Computed values

Calculations on HfTiMoCo in F-43m, #216 with r2SCAN with spin–orbit coupling yield a magnetocrystalline anisotropy constant of 1.89 MJ/m³ and a magneto-crystalline anisotropy energy E_MCA of 0.73 meV per magnetic atom.
With r2SCAN, we obtain for an a-Al0.8P0.2O1.7/GaN gate stack (remark: a learned potential made the glass) a density of the dielectric of 2.530 g/cc and an optical dielectric constant of the insulator of 2.348.
With r2SCAN, we obtain for the 197Au Mössbauer spectrum of Pd3Ag3Au2 in Immm, #71 a ΔEQ(Au) of 0.17 mm/s, an electric field gradient Vzz at Au of 1.59 ×10²¹ V/m² and an asymmetry parameter of the electric field gradient at Au of 0.21.
With r2SCAN+U, we obtain for MnTi3(PO4)6 in R3 a ν of 0.16 and a universal anisotropy index A^U of 0.88.
With r2SCAN with spin–orbit coupling, we obtain for Co4Ni8Cu in C2/m, #12 a magnetocrystalline anisotropy field μ₀H_A of 0.17 T, a κ (magnetic hardness) of 0.28 and a theoretical (BH)_max of 129 kJ/m³.
With r2SCAN+rVV10, we obtain for monolayer ZrSe2 on Ag(100) a shift of the vacuum level caused by the 2D overlayer of 0.792 eV.
With r2SCAN, we obtain for PtAg2 in P-3m1, #164 a hyperbolic bandwidth of 0.00 eV.
Calculations on Te_i in ordered MgTe0.25Se0.75 in R3m, #160 (in the growth limit that most favours this defect) with r2SCAN+rVV10 with HSE06 band edges (remark: further charges may be stable) yield a formation energy E_f of the defect with charge -2 for a Fermi level at the top of the valence band of 5.79 eV.